Calculated properties

O vacancy with added N near the amorphous HfO2/amorphous In2O3 interface (at a depth of 1.3 Å in amorphous In2O3 from interface 1) was studied in HISS (remark: one site in one model; the passivant doesn't stay bonded at the defect; the defect moves or rebonds away from this site; includes a wider rearrangement of the stack; an unsure charge correction; the same calculation in HSE06 missed its lab check), where its ε(+5/+4) − E_VBM, a-In2O3 equals 1.96 eV.